{"compound": "the reaction CH3CH2I* → CH3CHI* + H* on Ru(0001) precovered with 1.9 chd per nm²", "system": "1.59 nm² cell, chd: 1,3-cyclohexadiene", "method": "r²SCAN+rVV10//rev-vdW-DF2", "remark": "the same calculation in rev-vdW-DF2 missed its lab check on clean surfaces' barriers; an adsorbed state may be short-lived; only an estimate, as no saddle converged; further bonds break past the saddle; the top lies below the separated reactants or products", "reverse barrier referenced to the products adsorbed separately [eV]": -0.88}
{"compound": "the reaction H2O2* → 2 OH* on Ir(111) precovered with 7.8 Cl per nm²", "system": "1.03 nm² cell", "method": "RPBE//rev-vdW-DF2", "remark": "the layer rearranges into a higher form than its reference, and a lower one may exist; the saddle has no imaginary mode on a rigid slab; the search may have missed a lower arrangement of the layer; the saddle is mainly another motion than the bond's breaking", "reverse barrier referenced to the products adsorbed separately [eV]": 1.95}
{"compound": "Si3H8(a) → SiH3SiH2(a) + SiH3(a) on Si-terminated NbSi2(10-12) with 7.8 adsorbed CH3O per nm²", "system": "surface cell area 1.53 nm²", "method": "optB88-vdW//rev-vdW-DF2", "remark": "the same calculation in rev-vdW-DF2 missed its lab check on clean surfaces' barriers; the surface itself rearranges; an adsorbed state may be short-lived; the layer rearranges into a higher form than its reference, and a lower one may exist; only an estimate, as no saddle converged", "reverse barrier referenced to the products adsorbed separately [eV]": 1.44}
{"compound": "dissociation of adsorbed O2 into 2 adsorbed O atoms on Rh(211) at an EtCp coverage of 1.7 nm⁻²", "system": "surface cell area 1.78 nm²", "method": "RPBE//rev-vdW-DF2", "reverse barrier referenced to the products adsorbed separately [eV]": 2.80}
{"compound": "surface reaction SiH3CH3_ad → SiH2CH3_ad + H_ad on Si-terminated WSi2(112) (tetragonal phase) in the presence of 8.0 coadsorbed Cl per nm²", "system": "surface cell area 1.24 nm²", "method": "RPBE//rev-vdW-DF2", "remark": "the surface itself rearranges; the layer rearranges into a higher form than its reference, and a lower one may exist; the layer rearranges into a lower form than its reference; the layer has a lower arrangement that the search missed; counts from the reactant's rearranged layer; the top may be too high, as its layer is in a higher form than the reactant's; may include a further rebuilding of the surface", "reverse barrier referenced to the products adsorbed separately [eV]": 1.68}
{"compound": "dissociation of adsorbed SiH3Cl into adsorbed SiH2Cl and H on CH2CHCH2-precovered Co/Si-terminated CoSi(100) (3.4 CH2CHCH2/nm²)", "system": "surface cell area 1.17 nm²", "method": "optB88-vdW//rev-vdW-DF2", "remark": "the same calculation in rev-vdW-DF2 missed its lab check on clean surfaces' barriers; the layer rearranges into a higher form than its reference, and a lower one may exist", "reverse barrier referenced to the products adsorbed separately [eV]": 0.52, "ETS − E(gas-phase reactant) [eV]": -0.68, "ΔETS relative to the clean surface (gas-phase reference for both) [eV]": 0.44}
{"compound": "surface reaction N2O_ads → N2_ads + O_ads on Mo(110) with 10.7 × 10¹⁴ cm⁻² of preadsorbed O", "system": "surface cell area 1.12 nm²", "method": "optB88-vdW//rev-vdW-DF2", "remark": "the same calculation in rev-vdW-DF2 missed its lab check on clean surfaces' barriers; the layer has a lower arrangement that the search missed; the layer rearranges into a higher form than its reference, and a lower one may exist", "reverse barrier referenced to the products adsorbed separately [eV]": 3.26, "ETS − E(gas-phase reactant) [eV]": -1.52}
{"compound": "Al(CH3)3* splitting into Al(CH3)2* and CH3* on the (001) facet of θ-CuAl2, Al-terminated, with 2.2 dmap ligands per nm² preadsorbed", "system": "1.83 nm² cell, dmap: 1-dimethylamino-2-propoxide", "method": "rev-vdW-DF2", "remark": "this method missed its lab check on clean surfaces' barriers; the surface itself rearranges; the layer rearranges into a higher form than its reference, and a lower one may exist; getting through the layer probably has a higher barrier", "reverse barrier referenced to the products adsorbed separately [eV]": 0.73}
{"compound": "reaction Si2H6* → SiH3SiH2* + H* on Si-terminated IrSi(011) (axes b < a < c) precovered with 4.4 PF3 per nm²", "system": "surface cell area 1.57 nm²", "method": "optB88-vdW//rev-vdW-DF2", "remark": "the same calculation in rev-vdW-DF2 missed its lab check on clean surfaces' barriers; the surface itself rearranges; a bond is so stretched that an adsorbate may be little more than its pieces; the saddle has no imaginary mode on a rigid slab", "reverse barrier referenced to the products adsorbed separately [eV]": 0.55}
{"compound": "reaction I2* → 2 I* on Si-terminated MnP-type RhSi(011) (axes b < a < c) precovered with 8.8 Cl per nm²", "system": "surface cell area 1.58 nm²", "method": "RPBE//rev-vdW-DF2", "remark": "the saddle has no imaginary mode on a rigid slab", "reverse barrier referenced to the products adsorbed separately [eV]": 1.51}